| Compound | Method | Remark | Result |
|---|---|---|---|
| trigonal CaMg₂Sb₂(0001)/tetragonal InGaAs₂(100) [zincblende (110)] | r2SCAN+rVV10 with HSE06 band edges | - | valence band offset ΔEv (positive if lower in InGaAs₂) 0.04 eV; conduction band offset ΔEc (positive if lower in InGaAs₂) 0.66 eV |
| tetragonal CuGaSe₂(101)/tetragonal CuInS₂(101), fit 2 | r2SCAN+rVV10 with HSE06 band edges | not checked against measurements | valence band offset ΔEv (positive if lower in CuInS₂) 0.23 eV; conduction band offset ΔEc (positive if lower in CuInS₂) 0.40 eV |
| chalcopyrite AgInTe₂(110)/tetragonal InGaSb₂(100) [zincblende (110)] | r2SCAN+rVV10 with HSE06 band edges | not checked against measurements | valence band offset ΔEv (positive if lower in InGaSb₂) -0.55 eV; conduction band offset ΔEc (positive if lower in InGaSb₂) 0.14 eV |
| cubic CdF₂(111)/cubic Cs₂TeBr₆(111) | r2SCAN+rVV10 with HSE06 band edges | - | valence band offset ΔEv (positive if lower in Cs₂TeBr₆) -2.27 eV; conduction band offset ΔEc (positive if lower in Cs₂TeBr₆) 0.51 eV |